First-principles data

TmTbF$_6$ (Fm$\bar{3}$m) / PBE / cell volume per atom 20.7 Å³/atom
ZnCoW2O8 (P2) / r2SCAN+U / band-edge d-orbital character (lesser of donor at the valence edge and acceptor at the conduction edge) 64 %
TlSe-type InKS$_2$ / HSE06 / calculated bandgap 3.24 eV
MnLu$_2$O$_4$ (Fd$\bar{3}$m) / r²SCAN / formation energy from the elements -3.21 eV per atom
PbHgBa (P6$_3$/mmc) / r²SCAN / shear modulus of elasticity 18 GPa / Young's modulus 46 GPa
Ba6Mn2PdTe3O18 (Immm) / r2SCAN+U / formation energy from the elements -2.27 eV per atom
Sm4YbNi2B6 (R-3m) / r²SCAN / incompressibility 87 GPa
UBaRa$_2$O$_6$ (Fm$\bar{3}$m) / r²SCAN / formation energy from the elements -3.15 eV per atom
Rb$_4$O$_{15}$ (P1) / r²SCAN (remark: the magnetic order is undecided) / site magnetic moment (max.) 0.28 μB / magnetic polarization J 0.14 T / ferromagnetic stabilization energy relative to the lowest competing magnetic order 0.0 meV per magnetic atom
Zr$_4$CoN$_4$ (Cmcm) / r²SCAN / cell volume per atom 12.3 Å³/atom
RuLi$_2$Cs$_4$P$_4$ (P$\bar{4}$2m) / r²SCAN / formation energy from the elements -0.49 eV per atom
CrSeCl (P$\bar{3}$m1) / r2SCAN+rVV10 / cell volume per atom 21.2 Å³/atom
elpasolite Cs2NaScF6 (Fm-3m) / HSE06 / cell volume per atom 17.7 Å³/atom
Au$_5$AgI$_6$ (C2/m) / HSE06+D3 / cell volume per atom 31.3 Å³/atom
IrFe$_3$Sb$_8$ (P2/m) / r²SCAN / cell volume per atom 21.8 Å³/atom
PtBrCl (Cm) / r2SCAN+rVV10 / magnetic moment 0.00 μB per atom
RaPtF6 (R-3) / r2SCAN+rVV10 / magnetic moment 0.00 μB per atom
Mn$_2$LiGe (Fm$\bar{3}$m) / r²SCAN / D$_{calc}$ 5.63 g/cm3 / cohesive energy 3.15 eV per atom / density of states at the Fermi energy 0.316 per eV per atom
SnZn$_2$PbO$_6$ (R3) / r2SCAN+rVV10 / cell volume per atom 11.7 Å³/atom
K3Cu2F7 (I4/mmm) / r²SCAN / D$_{calc}$ 3.68 g/cm3 / energy above the convex hull of competing phases 20 meV/atom / cohesive energy 3.84 eV per atom / density of states at the Fermi energy 0.16 per eV per atom
NaRh6Sn4 (P-6m2) / r²SCAN / magnetic moment 0.00 μB per atom
CrMo$_4$B$_{14}$ (R$\bar{3}$m), no spin / PBE / D$_{calc}$ 6.15 g/cm3 / cohesive energy 6.45 eV per atom / density of states at the Fermi energy 0.34 per eV per atom
LiTa3H8 (Pm-3m) / r²SCAN / formation energy from the elements -0.17 eV per atom
MgI$_2$O$_7$ (C2) / r²SCAN / D$_{calc}$ 4.66 g/cm3 / cohesive energy 3.18 eV per atom